Computed values

Experimentally, AgSbS2 (phase not stated) has a formation enthalpy of -103 kJ/mol (298 K, EMF). silver antimony sulfide (AgSbS₂) in P4₁22 was studied in PBEsol, where its ΔHf equals -0.19 eV per atom.
Within r2SCAN, ScIn3O3 in P-31m is found to have a ΔHf of -1.79 eV per atom.
Within r2SCAN+rVV10, LaS₆SbTi in P2₁/m is found to have an average volume per atom of 22.8 Å³ per atom.
The (101) surface of Co2SiO4 in Fddd was studied in r2SCAN, where its surface energy σ equals 0.67 J/m2.
Within r2SCAN, manganese metagermanate (MnGeO₃) in P6₃/mmc is found to have a computed bandgap energy of 0.12 eV.
Within r2SCAN, Ni9N in I4/mmm is found to have a ΔHf of 0.12 eV per atom.
Br₄KTl in I4₁/a was studied in r2SCAN, where its electronic dielectric permittivity εel (r2SCAN meta-GGA) equals 3.51.
NO₇Ta₂ in P1̄ was studied in r2SCAN+rVV10, where its ΔHf equals -2.22 eV per atom.
the B₂F₇Rb(111̄) surface in C2 was studied in r2SCAN, where its surface energy σ equals 0.13 J/m2.
Cu₃NiO₅ in P1̄ was studied in r2SCAN+U, where its largest atomic magnetic moment equals 1.57 μB, its volume magnetization μ0M equals 0.00 T and its energy gain of the FM state over the most stable alternative spin configuration equals -51 meV per magnetic atom.
the Cs₃IS(010) surface in Cmcm was studied in r2SCAN, where its surface energy σ equals 0.16 J/m2.
Cu₂₂Li₄Ni in F4̄3m was studied in r2SCAN, where its calculated density equals 7.95 g/cm³, its energy relative to the most stable decomposition products equals 17 meV atom⁻¹, its crystal binding energy relative to isolated atoms equals 3.58 eV per atom and its N(EF) equals 0.33 per eV per atom.
Ga₂O₄SeTi in P1 was studied in r2SCAN+U+rVV10, where its computed minimum direct energy gap equals 0.80 eV.
In experiments on CoFe3 (phase not stated), the saturation magnetisation is 2.504 T (298 K). Within r2SCAN, CoFe₃ in P4/mmm is found to have a largest atomic magnetic moment of 2.87 μB, a volume magnetization μ0M of 2.48 T, a magnitude of the spin polarisation P at the Fermi energy of 18 % and an energy gain of the FM state over the most stable alternative spin configuration of 220 meV per magnetic atom.
InN₅Si₃ in Imm2 was studied in r2SCAN, where its computed bandgap energy equals 2.93 eV.
When MgTiO3 (R-3) is measured, the band gap is 3.7 eV (298 K). LiNbO3-type magnesium titanate was studied in r2SCAN, where its computed bandgap energy equals 3.89 eV.